Task: estimate the r²SCAN result for Sc2InAl2N5 (C2/m) (+2% biaxial strain in the (001) plane).
Answer: lowest zone-centre optic mode frequency (negative when imaginary) -99.27 cm⁻¹, direction-averaged optical dielectric constant 7.124 and n_∞ (orientational average) 2.669

Q: What does HSE06 give for ordered In0.8Al0.2As0.6Sb0.4 (#160) (biaxial ε_∥ = +0.75%, (0001) plane)?
A: The calculated bandgap energy is 0.00 eV.

Q: What does HSE06 give for Co3CuAl2 (#99) (remark: doubtful: it relaxed to a cell whose proportions differ from the given one's by over 8%; without LO-TO splitting)?
A: The highest Γ-point phonon frequency is 305 cm⁻¹.

Q: What does PET-MAD-S 1.6 (machine-learned potential) give for WAl (#129) (constrained to the WSi lattice)?
A: The lowest zone-centre optic mode frequency (negative when imaginary) is 166.9 cm⁻¹.

Task: estimate the PBEsol result for BiSeO (#139) (remark: doubtful).
Answer: direction-averaged optical dielectric constant 13.26 and n_∞ (orientational average) 3.641

Task: estimate the PBEsol result for MgTlCl3 (#221) (remark: without LO-TO splitting).
Answer: highest Γ-point phonon frequency 299 cm⁻¹

Task: estimate the BEEF-vdW result for Pb3HgTe4 (Cmmm).
Answer: atomic volume 35.1 A^3/atom

Q: What does HSE06 give for VAg2 (#191) (remark: not the ground state; doubtful)?
A: The calculated bandgap energy is 0.00 eV.